Simulation summary

With DFT (PBE), we obtain for TiSi3O8 (space group P3, trigonal) a formation energy of -2.8 eV per atom. Calculations on chalcopyrite magnesium silicon diphosphide with DFT (PBE) yield a mean electron effective mass of 0.36 electron masses. Calculations on a sheet of SnGeBi4Te8 (+1% uniaxial strain along a shortest lattice vector) with DFT (PBEsol) yield an energy relative to the unstrained cell of 0.499 meV/atom and a uniaxial stress, positive in tension of 0.752 N/m. With DFT (PBEsol), we obtain for LiNaI2O6 (space group Pc, monoclinic) a calculated smallest direct gap of 2.262 eV.